Calculated properties

## As1 Ba1 Br1 Ca1 (space group R-3m)
DFT (r2SCAN) results
polycrystalline shear modulus in the Voigt-Reuss-Hill approximation: 13.63 GPa
isotropic Young's modulus in the Voigt–Reuss–Hill (VRH) scheme: 35.45 GPa
C11: 52.38 GPa
C12: 29.43 GPa
C13: 22.93 GPa